Q: What does GGA-PBEsol give for Heusler MnCo$_{2}$Sn (+2% uniaxial strain parallel to [110])?
A: The M$_{orb}$ for the most magnetic atomic species is 0.020 Bohr magnetons, the strain energy is 3.504 meV per atom and the uniaxial stress (+ tensile, − compressive) is 4.556 GPa.

Q: What does r²SCAN give for Hf2MnCo3 (R-3m) (-1% biaxial strain in the (0001) plane) (remark: doubtful)?
A: The M$_{orb}$ for the most magnetic atomic species is 0.004 Bohr magnetons, the strain energy is 3.059 meV per atom and the average in-plane normal stress (+ tensile, − compressive) is -3.543 GPa.

Task: estimate the r²SCAN result for cubic TaIrCo$_{4}$ (F-43m) (biaxially strained by +0.75% in the (001) plane) (remark: doubtful).
Answer: M$_{orb}$ for the most magnetic atomic species 0.068 Bohr magnetons, strain energy 1.419 meV per atom and average in-plane normal stress (+ tensile, − compressive) 2.656 GPa

Q: What does GGA-PBEsol give for hexagonal FeS (P-6m2) (remark: not the ground state)?
A: The M$_{orb}$ for the most magnetic atomic species is 0.038 Bohr magnetons.

Task: estimate the DFT-LDA result for hexagonal Co$_{4}$InNi (P-6m2).
Answer: M$_{orb}$ for the most magnetic atomic species 0.076 Bohr magnetons, Poisson's ratio (Voigt–Reuss–Hill average) 0.318, isotropic aggregate V$_{P}$ 5.608 km s⁻¹, transverse sound velocity v$_{t}$ of the polycrystalline aggregate 2.895 km s⁻¹ and θ$_{D}$ from the mean sound velocity 424.3 K

Task: estimate the r²SCAN result for tetragonal MnFe$_{2}$Ga (P4/mmm) (remark: doubtful).
Answer: M$_{orb}$ for the most magnetic atomic species 0.007 Bohr magnetons

Q: What does r²SCAN give for tetragonal CaCoSb$_{2}$ (P4/nmm) (pressurized to 4 GPa) (remark: doubtful)?
A: The M$_{orb}$ for the most magnetic atomic species is 0.044 Bohr magnetons.

Task: estimate the GGA-PBEsol result for tetragonal WFe$_{2}$Ni (P4/mmm) (biaxially strained by -1.6% in the (001) plane).
Answer: M$_{orb}$ for the most magnetic atomic species 0.035 Bohr magnetons, strain energy 6.666 meV per atom and average in-plane normal stress (+ tensile, − compressive) -6.332 GPa

Q: What does GGA-PBEsol give for cubic Co$_{2}$GaGe (Fm-3m) (+1.5% uniaxial strain parallel to [111])?
A: The M$_{orb}$ for the most magnetic atomic species is 0.025 Bohr magnetons, the strain energy is 1.180 meV per atom and the uniaxial stress (+ tensile, − compressive) is 2.121 GPa.

Q: What does DFT-LDA give for tetragonal CrCo$_{4}$Ga$_{3}$ (P4/mmm)?
A: The M$_{orb}$ for the most magnetic atomic species is 0.006 Bohr magnetons, the Poisson's ratio (Voigt–Reuss–Hill average) is 0.351, the isotropic aggregate V$_{P}$ is 5.931 km s⁻¹, the transverse sound velocity v$_{t}$ of the polycrystalline aggregate is 2.842 km s⁻¹ and the θ$_{D}$ from the mean sound velocity is 427.6 K.

Task: estimate the DFT-LDA result for tetragonal FeCo$_{2}$Ni (I-4m2) (biaxially strained by -1.6% in the (001) plane).
Answer: M$_{orb}$ for the most magnetic atomic species 0.053 Bohr magnetons, strain energy 4.935 meV per atom and average in-plane normal stress (+ tensile, − compressive) -5.027 GPa

Task: estimate the DFT-LDA result for tetragonal Rh$_{2}$CoSn (I4/mmm).
Answer: M$_{orb}$ for the most magnetic atomic species 0.117 Bohr magnetons

Task: estimate the DFT-LDA result for cubic TiMnCoGa (F-43m) (biaxially strained by -2.4% in the (001) plane).
Answer: M$_{orb}$ for the most magnetic atomic species 0.047 Bohr magnetons, strain energy 14.61 meV per atom and average in-plane normal stress (+ tensile, − compressive) -7.848 GPa

Q: What does r²SCAN give for CrPd2PtNi4 (P4/mmm) (remark: not the ground state; doubtful)?
A: The M$_{orb}$ for the most magnetic atomic species is 0.004 Bohr magnetons.

Task: estimate the rVV10 result for tetragonal MnCoCd$_{2}$ (P4/mmm).
Answer: M$_{orb}$ for the most magnetic atomic species 0.015 Bohr magnetons

Q: What does GGA-PBEsol give for trigonal Fe$_{2}$In$_{3}$ (P-3m1)?
A: The M$_{orb}$ for the most magnetic atomic species is 0.100 Bohr magnetons, the Poisson's ratio (Voigt–Reuss–Hill average) is 0.344, the isotropic aggregate V$_{P}$ is 4.051 km s⁻¹, the transverse sound velocity v$_{t}$ of the polycrystalline aggregate is 1.973 km s⁻¹ and the θ$_{D}$ from the mean sound velocity is 250.6 K.

Q: What does r²SCAN give for cubic MnTaMoIr (P-43m) (remark: doubtful)?
A: The M$_{orb}$ for the most magnetic atomic species is 0.056 Bohr magnetons, the total-energy difference E − E(ordered F-43m) is 25.68 meV per atom, the Poisson's ratio (Voigt–Reuss–Hill average) is 0.311, the isotropic aggregate V$_{P}$ is 4.883 km s⁻¹, the transverse sound velocity v$_{t}$ of the polycrystalline aggregate is 2.556 km s⁻¹ and the θ$_{D}$ from the mean sound velocity is 342.8 K.

Q: What does GGA-PBEsol give for rhombohedral FeCo (R-3m)?
A: The M$_{orb}$ for the most magnetic atomic species is 0.064 Bohr magnetons.

Task: estimate the GGA-PBEsol result for cubic Co$_{2}$NiAl (Fm-3m) (under uniaxial strain of +1.6% in the [111] direction, other dimensions fixed).
Answer: M$_{orb}$ for the most magnetic atomic species 0.033 Bohr magnetons, strain energy 3.303 meV per atom and uniaxial stress (+ tensile, − compressive) 6.332 GPa

Q: What does GGA-PBEsol give for orthorhombic CoPdNi (Imm2) (biaxially strained by +0.8% in the (001) plane)?
A: The M$_{orb}$ for the most magnetic atomic species is 0.084 Bohr magnetons, the strain energy is 1.654 meV per atom and the average in-plane normal stress (+ tensile, − compressive) is 2.798 GPa.

Task: estimate the DFT-LDA result for rhombohedral CoAg (R-3m) (pressurized to 4 GPa).
Answer: M$_{orb}$ for the most magnetic atomic species 0.089 Bohr magnetons

Task: estimate the GGA-PBEsol result for tetragonal ScFe$_{2}$Ga$_{4}$ (I4/mmm).
Answer: M$_{orb}$ for the most magnetic atomic species 0.045 Bohr magnetons, Poisson's ratio (Voigt–Reuss–Hill average) 0.280, isotropic aggregate V$_{P}$ 5.393 km s⁻¹, transverse sound velocity v$_{t}$ of the polycrystalline aggregate 2.982 km s⁻¹ and θ$_{D}$ from the mean sound velocity 409.5 K

Task: estimate the DFT-LDA result for Pt4Co4Al (I4/mmm).
Answer: M$_{orb}$ for the most magnetic atomic species 0.060 Bohr magnetons, Poisson's ratio (Voigt–Reuss–Hill average) 0.302, isotropic aggregate V$_{P}$ 4.965 km s⁻¹, transverse sound velocity v$_{t}$ of the polycrystalline aggregate 2.643 km s⁻¹ and θ$_{D}$ from the mean sound velocity 378.1 K

Task: estimate the rVV10 result for tetragonal Mn$_{5}$Si$_{2}$Al (I4/mmm).
Answer: M$_{orb}$ for the most magnetic atomic species 0.021 Bohr magnetons, Poisson's ratio (Voigt–Reuss–Hill average) 0.301, isotropic aggregate V$_{P}$ 7.187 km s⁻¹, transverse sound velocity v$_{t}$ of the polycrystalline aggregate 3.834 km s⁻¹ and θ$_{D}$ from the mean sound velocity 564.1 K